| Compound | Symmetry | Theory | E above hull [meV atom⁻¹] | Cohesive energy per atom [eV atom⁻¹] | Density [g/cc] |
|---|---|---|---|---|---|
| Rb2KAlP2 | Ibam | r²SCAN+rVV10 | 0.0 | 2.87 | 2.78 |